Computed values

initially bare α-Al2O3(1-102), after replacing 1.6 O per nm² by S, 1.22 nm² cell
functional: HSE06//r2SCAN+rVV10
modification-induced vacuum level shift, measured against the potential deep inside the slab: 0.75 eV

Ge(100)-(2×1), with one H on each dimer atom, after adsorbing 1.6 HF per nm², 1.28 nm² cell
functional: HSE06//r2SCAN+rVV10
remark: a rebuilt layer, which a real surface needn't reach; r2SCAN+rVV10 missed its lab check on level shifts
modification-induced vacuum level shift, measured against the potential deep inside the slab: 0.38 eV

H-covered GaN(10-10) at a coverage of 2.0 H atoms/nm², starting from the clean surface, 0.99 nm² cell
functional: HSE06//r2SCAN+rVV10
modification-induced vacuum level shift, measured against the potential deep inside the slab: -0.01 eV

S-adsorbed Si(100) (θ = 6.8 S/nm², clean starting surface: p(2×2), buckled dimers), 1.18 nm² cell
functional: RPBE//r2SCAN+rVV10
remark: a rebuilt layer, which a real surface needn't reach; r2SCAN+rVV10 missed its lab check on level shifts
modification-induced vacuum level shift, measured against the potential deep inside the slab: 0.58 eV